Formula  Symmetry  System  Theory  Cell parameter a [Å]  Length of lattice vector c [Å]  Average distance from the dopant site to its 4 nearest neighbors [Å]  Volume change per atom [%]
Mg1 Se3 Zn2  I4̄m2, #119  Cu_Mg, 11.1% Cu substitution  r²SCAN  4.046  17.36  2.433  -0.839